First-principles data

Task: estimate the r²SCAN result for a perfect crystal of fcc Rh (pulled normal to (111) at 0 K with the lateral lattice held and no shear, in its smallest cell, which allows no slip) (remark: a magnetic state lies lower at the highest stress).
Answer: mean lateral stress (at the highest normal stress, tension positive) 15.8 GPa

Q: What does RPBE-D3//r2SCAN+rVV10 give for CF2 on Si(110) terminated by one H atom per surface Si atom (coverage 0.80 per nm², intact) (remark: not checked against measurements; at best metastable, as a reacted form is lower in r2SCAN+rVV10; a bond of the surface opens)?
A: The adsorption energy E_ads (negative = exothermic) is -0.18 eV.

Q: What does r2SCAN with half a core hole give for an O atom (neighbours Ga at 1.83 Å (which has 4 O), Zn at 1.92 Å (4 O), In at 2.17 Å (5 O), In at 2.63 Å (6 O); 2.9 Å from the defect) at an O vacancy (charge +2; the missing O was bonded to 2 In and 1 Ga; nearest metals In at 2.3 Å, Ga at 2.4 Å, In at 2.4 Å, In at 2.7 Å and Ga at 3.5 Å) in amorphous In-Ga-Zn oxide (In:Ga:Zn = 2:1:1) (1 eV broadening, energy scale calibrated to ZnO's measured peak) (remark: not checked against measurements; a learned potential made the glass; includes a lasting rearrangement of the glass)?
A: The oxygen K-edge photoabsorption cross section at peak 1 of 2 is 1.07 Mb and the absolute height of the 2nd of 2 peaks in the oxygen K-edge absorption spectrum is 0.87 Mb.

Task: estimate the r²SCAN result for an O vacancy paired with a C-on-Si substitution (V_O–C_Si) in alpha-quartz SiO2 (in its lowest form at each charge) (remark: the supercell may bias an open shell's anisotropy; depends on the cell's size; not checked against measurements).
Answer: lowest eigenvalue of the elastic dipole tensor in charge state -1, with the Fermi level at the VBM (positive for lattice expansion) -15.3 eV, middle of the three eigenvalues of the elastic dipole P, charge state q = -1, Fermi level pinned at the VBM, P > 0 for expansion -7.4 eV and highest principal component of the elastic dipole tensor, P_max (charge state -1, Fermi level at the valence band maximum, positive for expansion of the host) 6.1 eV

Task: estimate the r²SCAN result for w-ZnO:Be with Be at 25% of cation sites ((0001) film at -2% biaxial strain, one quasi-random Zn36Be12O48 cell, single domain) (remark: the same calculation in r2SCAN+rVV10 missed its lab check; linear only in small strains).
Answer: out-of-plane d33,f of a substrate-clamped film 2.21 pm/V

Q: What does BEEF-vdW on rev-vdW-DF2 geometries give for an ordered monolayer of the thiol C10H5F17S (R-SH → RS* + H*, R = 1H,1H,2H,2H-perfluorodecyl, H* on a surface anion) on pristine (0001) face of the α polymorph of Al2O3 (3.41 molecules per nm², 2 per cell) (remark: this kind of calculation missed its lab check; such changes were mostly too negative)?
A: The work function change upon coating (vacuum level shift, no band bending) is 0.99 eV.

Task: estimate the HSE06 result for an O vacancy near the interface of Si4O5N2 on Si(001) (4.7 Å into the amorphous Si4O5N2 from interface 1, total charge 0, reaction: among the atoms of Si-Si + a free H atom, a step that forms Si-H) (remark: one path at one site in one model; a more direct path may be much lower; a doubtful saddle; no saddle lies above both ends; not checked against measurements).
Answer: reverse barrier 3.13 eV

Q: What does r2SCAN+rVV10 give for a free-standing (100) film of 5 cation layers cut from rutile (P42/mnm) TiO2 (bare) (remark: not checked against measurements; the k-mesh can miss a band edge)?
A: The mean ionization potential (IP) of the top and bottom surfaces is 7.94 eV, the electron affinity referenced to the mean vacuum level of the two surfaces is 5.46 eV and the calculated VBM–CBM gap (counting any surface states) is 2.5 eV.

Task: estimate the PBEsol result for tetragonal (P42/nmc) Hf0.5Zr0.5O2 with Gd on 6.25% of the cation sites and compensating vacancies on 1.56% of the O sites (clamped to the polar phase's (111) plane at +1% biaxial strain, in its own lowest orientation, one quasi-random Hf15Zr15Gd2O63 cell) (remark: the same calculation in r2SCAN+rVV10 missed its lab check; the tetragonal cell is distorted, and is tetragonal only on average).
Answer: ΔE relative to the polar Pca2_1 film 19.1 meV per formula unit

Task: estimate the r2SCAN+rVV10 result for the reaction Si-H + HF → Si-F + H2 of one molecule with one Si-H bond in a-Si:H with C_H = 10 at.% (simulation cell: H12Si108) (at one 1.49 Å bond picked for a low transition state, with the attacked Si bonded to H at 1.49, H at 1.49, Si at 2.30 and Si at 2.30 Å, and the leaving H to Si at 1.49 Å, the 1st of 2 such) (remark: this method missed its lab check on reaction energies; a learned potential made the glass; some cells of the glass have a lower form).
Answer: ΔG_rxn (25 °C, gas-phase byproduct, each gas at 1 bar) -1.06 eV, ΔG_rxn (400 °C, gas-phase byproduct, each gas at 1 bar) -0.98 eV and ΔG_rxn (900 °C, gas-phase byproduct, each gas at 1 bar) -0.91 eV

Task: estimate the r2SCAN + T-matrix and Boltzmann transport result for a C-on-O substitution (C_O) in rutile GeO2 (neutral, 1e20 defects/cm³, averaged over directions) (remark: this method missed its lab check; the change in the bonds probably reaches beyond the atoms calculated).
Answer: thermal conductivity (lattice part, 200 K) 75.5 W m⁻¹ K⁻¹, thermal conductivity (lattice part, 400 K) 33.4 W m⁻¹ K⁻¹ and thermal conductivity (lattice part, 600 K) 21.5 W m⁻¹ K⁻¹

Task: estimate the RPBE//rev-vdW-DF2 result for the reaction Ru(EtCp)(dmpd)* → Ru(cyclo[C(CHCH3)CHCHCHCH])(dmpd)* + H* on Ru(0001) precovered with 1.3 dmpd per nm² (1.59 nm² cell, dmpd: 2,4-dimethylpentadienyl) (remark: any barrier to entering the layer is left out).
Answer: ETS − E(gas-phase reactant) 2.04 eV

Task: estimate the RPBE ΔSCF on r2SCAN+rVV10 geometries result for a C atom (bonded to O and 2 C) of intact adsorbed acetylacetone (enol) on clean C54-TiSi2(001) (coverage 0.64 per nm²) (remark: not checked against measurements; the thin slab distorts; the surface is metastable, as it has a lower form).
Answer: core-level C 1s binding-energy shift (relative to C bonded to O and 2 C in gaseous Hacac, 1.25, 1.43 and 1.50 Å from its heavy neighbours, after adding the adsorbate-free surface's work function) -2.92 eV

Task: estimate the PBEsol on rescaled r2SCAN geometries result for a free-standing 1.47 nm diameter [100] nanowire of IrAl [Pm-3m] (38 atoms per repeat, as Al19Ir19) (remark: this method missed its lab check on elements' work functions).
Answer: work function 4.49 eV

Task: estimate the PBE0-D3(BJ) on r2SCAN+rVV10 geometries result for the reaction Si-C + NH3 → Si-NH2 + H-C of one molecule with one Si-C bond in amorphous SiC:H with a hydrogen content of 42 at.% (simulation cell Si40C44H60) (mean over 3 typical bonds) (remark: the same calculation in r2SCAN+rVV10 missed its lab check on reaction energies; the glass is a bond-switching model).
Answer: product-state energy with the free molecule plus empty glass as the zero of energy (negative = more stable) 1.80 eV

Task: estimate the ωB97M-V/SMD//B3LYP-D4 result for hydrolytic Si–N scission by the acid H3O⁺(aq) in a Si(NHSiH3)(NH2)2-NH2 cluster representing silicon nitride (3 further explicit waters, etchant at 1 mol/L, associative path) (remark: this method missed its lab check; the change with temperature is unreliable; ωB97M-V's Si-N barriers are far below those from measured etch rates).
Answer: Δ‡G at 80 °C (greatest increase from the reactants or any preceding local minimum) 24.9 kJ mol⁻¹, log10(k_Eyring/s⁻¹) per bond at 80 °C with 1 mol/L etchant 9.2, Δ‡G at 160 °C (greatest increase from the reactants or any preceding local minimum) 34.4 kJ mol⁻¹ and log10(k_Eyring/s⁻¹) per bond at 160 °C with 1 mol/L etchant 8.8